the gas-phase reaction HfI4 + Si(OH)(OSiH3)3 → Hf(OH)I3 + SiI(OSiH3)3 (second reactant: a molecular model of a lone silanol; surface modeled: silica) was studied in transition-state theory with Eckart tunneling on PW6B95-D3(BJ)//ωB97X-D3(BJ) (remark: not checked against measurements; another of the model's groups binds in the highest saddle, which may lie too low), where its log₁₀ of the second-order rate constant (cm³ molecule⁻¹ s⁻¹) in the infinite-pressure limit at 100 °C equals -19.3, its log₁₀ of the second-order rate constant (cm³ molecule⁻¹ s⁻¹) in the infinite-pressure limit at 200 °C equals -19.0, its log₁₀ of the second-order rate constant (cm³ molecule⁻¹ s⁻¹) in the infinite-pressure limit at 300 °C equals -18.7 and its log₁₀ of the second-order rate constant (cm³ molecule⁻¹ s⁻¹) in the infinite-pressure limit at 400 °C equals -18.4. The etch step *ReF2 + *F → ReF3(g) (the Re is an adatom, and takes F from the terrace) on Re(0001) whose terrace holds 3.8 F atoms per nm² (1.05 nm² cell) was studied in r2SCAN+rVV10, where its zero-point vibrational energy correction to the activation barrier equals -0.01 eV. a-In-Ga-Zn-O (In:Ga:Zn = 4:2:3) containing an H_i defect (charge -1, as a hydroxyl whose O is bonded to Ga at 1.95 Å, Zn at 2.26 Å, In at 2.35 Å, with the next O 1.54 Å from H) was studied in r2SCAN (remark: a learned potential made the glass; this method's wavenumbers just missed their lab check), where its O-H stretching frequency in the harmonic approximation equals 2624 cm-1, its length of the O–H bond equals 1.022 angstrom and its Q$_{B}$(H) equals 0.61 e. Within r2SCAN on r2SCAN+rVV10 geometries, an N atom (bonded to H, and to N of the surface; accepting 2 H bonds from N) of intact adsorbed NH on β-Si$_{3}$N$_{4}$ (0001) facet functionalized with NH$_{2}$ at 6.0/nm² and NH at 6.0/nm² (coverage 0.67 per nm²) (remark: at best metastable, as a reacted form is lower) is found to have an initial-state Bader charge of N (no core hole) of -0.84 e, a N Bader charge (core-hole state, incl. hole charge) of -0.77 e and a screening electrons gained by the adsorbate with the core hole (Bader count, which overstates charge transfer) of 0.61. a free-standing ($\bar{1}$11) slab of monoclinic (P21/c) HfO$_{2}$ with 5 cation layers (with 1 × (3 O replaced by 2 N) on each face per 44 Å² cell) was studied in one-shot HSE06 on r2SCAN+rVV10 orbitals and geometries (remark: this method missed its lab check; the k-mesh can miss a band edge), where its ionisation potential from the bulk valence band maximum averaged over the two faces equals 7.66 eV. the gas-phase reaction SiMe3(iPr) → SiHMe3 + propene was studied in transition-state theory on PBE0-D3(BJ) (remark: not checked against measurements), where its lg(k∞/s⁻¹) at T = 200 °C equals -27.3, its lg(k∞/s⁻¹) at T = 300 °C equals -20.2 and its lg(k∞/s⁻¹) at T = 400 °C equals -15.2. Within ωB97M-V//PBE0-D3(BJ), the gas-phase reaction ZnCl(NEtMe) → ZnHCl + MeN=CHMe (remark: not checked against measurements) is found to have a ΔH‡_298K for a single step of 173.2 kJ mol⁻¹, a Gibbs free energy of activation at 298 K and 1 bar (one step) of 175 kJ mol⁻¹, a Gibbs free energy of activation at 500 K and 1 bar (one step) of 174 kJ mol⁻¹ and a Gibbs free energy of activation at 700 K and 1 bar (one step) of 174 kJ mol⁻¹. HfNi$_{3}$ [P6$_{3}$/mmc] (r2SCAN structure) was studied in LAK + Boltzmann transport with a constant mean free path (remark: the same calculation in r2SCAN missed its lab check; the mean Hall coefficient's sign depends on the scattering that is assumed; so anisotropic that a polycrystal's value can lie far from the mean), where its 295 K ordinary Hall coeff. (low field, B along a, − for electrons, + for holes) equals -10.0 ×10⁻¹⁰ m³/C, its low-field ordinary Hall coefficient R$_{H}$ at 295 K for B ∥ c equals 12.8 ×10⁻¹⁰ m³/C and its directional mean of the ordinary Hall coefficient for ω$_{cτ}$ ≪ 1 at 295 K (R$_{H}$ < 0 for electrons) equals -2.40 ×10⁻¹⁰ m³/C.